r2SCAN meta-GGA gives TiSi2N4 (Pnma) an enthalpy of formation of -1.3 eV per atom.

r²SCAN+rVV10 predicts that Ti2SnO6 (C2/c) has a net magnetization of 0.0 μ_B/atom.

r²SCAN+U gives Ni3Fe2GeO11 (R3m) a net magnetization of 0.0 μ_B/atom.

r²SCAN+rVV10 gives TaOI2Br (Cm) a ρ of 5.96 g/cm^3, an energy relative to competing phases of 11 meV atom⁻¹ and an E_coh of 4.50 eV per atom.